DFT results

According to r²SCAN, the (100) facet of tetragonal SrCoGe$_{3}$ (I4mm) (remark: on (100), next to Co) has a r2SCAN activation energy for dissociation of adsorbed H$_{2}$ of 0.05 eV, a r2SCAN TS energy for H$_{2}$ dissociation relative to the gas-phase molecule and clean surface of -0.53 eV and a r2SCAN energy of H$_{2}$ fragments coadsorbed on neighboring sites of -0.58 eV. At the r²SCAN level, the (110) facet of cubic La$_{3}$AlBr$_{3}$ (I4$_{1}$32) (remark: on (110), nearest to Al and La) shows a r2SCAN activation energy for dissociation of adsorbed H$_{2}$ of 0.08 eV and a r2SCAN TS energy for H$_{2}$ dissociation relative to the gas-phase molecule and clean surface of -0.14 eV. At the r²SCAN level, the (001) surface of NiCu4Ge (P21/m) (remark: on (001), next to Ni) shows a r2SCAN activation energy for dissociation of adsorbed H$_{2}$ of 0.30 eV and a r2SCAN TS energy for H$_{2}$ dissociation relative to the gas-phase molecule and clean surface of -0.06 eV. According to r²SCAN, the (102) facet of orthorhombic RuAsP (P2$_{1}$2$_{1}$2$_{1}$) (remark: on (102), nearest to Ru) has a r2SCAN activation energy for dissociation of adsorbed H$_{2}$ of 0.26 eV and a r2SCAN TS energy for H$_{2}$ dissociation relative to the gas-phase molecule and clean surface of -0.30 eV.